Simulation summary

HSE06 on r2SCAN geometries run on amorphous Ga-Zn oxide (Ga:Zn = 2:1), O atom (bonded to 3 Ga; 3.63 Å from the defect) at interstitial H (charge +1; as a hydroxyl; nearest metals Ga at 2.4 Å, Ga at 2.5 Å, Zn at 2.5 Å, Ga at 2.6 Å and Ga at 3.4 Å) (remark: such values missed their lab check; a learned potential made the glass; includes a lasting rearrangement of the glass) finished: oxygen-17 quadrupolar coupling C_Q = 5.86 MHz
harmonic transition-state theory on r2SCAN+rVV10//rev-vdW-DF2 run on dissociation of adsorbed SiCl2SiCl3 into adsorbed SiCl3 and SiCl2 on Ni/Si-terminated NiSi(010) (lattice parameters b < a < c) (remark: the same calculation in rev-vdW-DF2 missed its lab check on barriers; the saddle has no imaginary mode on a rigid slab) finished: log10(k1/s⁻¹), forward step, T = 200 °C = 8.2, log10(k1/s⁻¹), forward step, T = 300 °C = 9.0, log10(k1/s⁻¹), forward step, T = 400 °C = 9.5, log10(k_rev/s⁻¹) at 300 °C, per site at unit coverages = -0.6
HSE06 on r2SCAN geometries run on a-In-Zn-O (cation ratio In:Zn = 1:2), In atom (bonded to 6 O at 2.15 to 2.28 Å), pristine, quenched model 5 (remark: such values missed their lab check, which had only other elements; a learned potential made the glass) finished: ¹¹⁵In C_Q = -58 MHz
ωB97M-V//r2SCAN+rVV10 run on β-Si3N4(0001) bearing 6.0 NH2 groups and 6.0 NH groups per nm², reaction N-WCl4* + N2H4 → N-WCl3(NHNH2)* + HCl (co-reactant's ligand exchange; following N-H* + WCl5 → N-WCl4* + HCl; the grafted W is bonded to one N of the surface; one surface proton has also moved), 1.50 nm² supercell (remark: r2SCAN+rVV10 missed its lab check on barriers; a lower path may exist) finished: forward reaction barrier from the adsorbed state = 1.26 eV, apparent barrier referenced to separated reactants = 0.17 eV, Eb,rev from an intermediate state = 0.93 eV, overall activation energy, largest rise from any state to a later one, with desorption included = 1.65 eV
HSE06 on r2SCAN geometries run on amorphous In-Ga-Zn oxide (In:Ga:Zn = 1:1:2), Zn atom (bonded to 5 O at 2.02 to 2.31 Å), defect-free, quenched sample 8 (remark: such values missed their lab check; a learned potential made the glass) finished: ⁶⁷Zn NQCC (C_Q) = 22.9 MHz
r2SCAN+rVV10 run on a shorted capacitor of polar (Pca21) Hf0.5Zr0.5O2 (001) between Mo(110) electrodes, 8 cation planes thick, ordered alloy, bcc Mo strained to fit the film, abrupt single-domain model, polarization counted from cubic fluorite, with Hf in place of all the outermost cations at its top interface, polarized away from the top interface (remark: not checked against measurements) finished: out-of-plane zero-field polarization of the structure at the film center, relative to cubic fluorite = 55.1 μC cm⁻², displacement field D in the middle of the film = 55.3 μC cm⁻², out-of-plane strain at the film centre with respect to bulk constrained to the same in-plane lattice = -0.1 %, mean out-of-plane polar shift between the cation and anion sublattices in the bulk = 0.29 Å
r2SCAN on HSE06 geometries run on cubic diamond (carbon), Mg–O complex (Mg_C–O_C), charge +2, spin 1, about C3v symmetry, nucleus: C with 4 C at 1.49 to 1.55 Å, 1.49 Å from the atom with the most spin, mean of 6 alike (remark: in a test radical the isotropic part was over 25% off the all-electron value) finished: ¹³C isotropic hyperfine parameter a_iso = -5.82 MHz, anisotropic ¹³C HFC A_aniso (A∥ = A_iso + 2A_aniso) = 1.57 MHz
DFT-r2SCAN run on aluminum on the silicon site near the interface of SiO2 on polar-face Al0.25Ga0.75N, within amorphous SiO2, 5.9 Å from interface 1 (Al0.25Ga0.75N (0001), metal face, against SiO2), 4 O neighbours at the site (remark: one site in one model; the same calculation in HSE06 missed its lab check) finished: Fermi level position above the Al0.25Ga0.75N VBM where the stable charge state changes between 0 and -1 = 0.27 eV
HSE06 on r2SCAN+rVV10 geometries run on zb-AlN:Mg,Sn with Mg on 8.33% and Sn on 8.33% of cation sites, stress-free, Al40Mg4Sn4N48 SQS supercell, one configuration (remark: not checked against measurements) finished: total energy relative to the wurtzite structure = 34.5 meV per formula unit
optB88-vdW on rev-vdW-DF2 geometries run on clean (001) surface of monoclinic ZrO2, ordered monolayer of the amine C4H11N (R-NH2 → RNH2*, R = butyl), areal density 2.48 nm⁻², 2-molecule supercell (remark: not checked against measurements; the surface may rebuild to a lower form; includes a rearrangement of the surface) finished: grafting energy per molecule from the vapour onto the ungrafted surface (favourable when negative) = -2.03 eV
RPBE//rev-vdW-DF2 run on cyclic adsorbate C(CH3)(SiCl)CHCHCHCH on the Si termination of HfSi(210) (lattice constants a > c > b) (remark: the same calculation in rev-vdW-DF2 missed its lab check; some starts fell apart, so it may be short-lived) finished: ΔEf [CH4(g)/SiH4(g)/HCl(g)/H2(g) reference] = 6.22 eV
DFT-r2SCAN run on low-density amorphous structure of InGaZnO4 at 5.53 grams per cubic centimetre, metal with a share of the trapped electrons at an O vacancy (charge 0) (remark: such values missed their lab check; a learned potential made the glass; some sites may ionize in a larger cell; some sites include a lasting rearrangement of the glass) finished: average magnitude of C_Q(⁷¹Ga) over 23 such Ga sites = 16.5 MHz, lowest gallium-71 quadrupolar coupling magnitude C_Q across 23 sites where the atom is gallium = 3.6 MHz, highest gallium-71 quadrupolar coupling magnitude C_Q across 23 sites where the atom is gallium = 26.9 MHz, standard deviation (1σ) of the magnitude of the ⁷¹Ga quadrupolar coupling constant C_Q over 23 sites where that atom is Ga = 5.9 MHz
DFT-r2SCAN run on silver at the coincidence-lattice interface of iridium (111) with the titanium-terminated (111) face of TiN, 1.02 nm² of interface per solute atom, surface cell ratio 16:13, relative rotation 13.9°, residual TiN strain 0.8% / 0.8% (remark: not checked against measurements; an idealized interface, with no sites tried inside the TiN; the conductor would break within itself first) finished: free-surface segregation energy, solute on the TiN fracture surface, referenced to a substitutional site in bulk iridium (negative if bound) = -1.71 eV
HSE06 ΔSCF on r2SCAN geometries run on zinc-blende CdTe (F-43m), Ag on Cd's site next to Cl on Te's site, charge 0, atom: Ag with 3 Te at 2.71 Å, part of the defect (remark: such values missed their lab check, which had only other elements) finished: Ag 3d XPS chemical shift vs. Ag on the Cd site (q = -1) = 0.57 eV
DD-PBE0 on r2SCAN geometries run on an extra Ir atom in amorphous WO3, charge +2, Fermi level at mid-gap, mean over cells' lowest sites (remark: not checked against measurements; a learned potential made the glass; the glass settled further in some cells; charge or spin leaves the guest in some cells) finished: insertion energy relative to an isolated Ir atom = -7.54 eV
PBEsol on HSE06 geometries run on alpha-alumina, substitutional Mn on the Al site (Mn_Al), charge -1, spin 5/2, about C3 symmetry, nucleus: Al with 6 O at 1.85 to 1.99 Å, 3.41 Å from the atom with the most spin, mean of 3 alike finished: aluminum-27 nuclear quadrupole coupling eQV_zz/h = -5.21 MHz, integrated spin magnetization in the atom's Voronoi volume = 0.004 electrons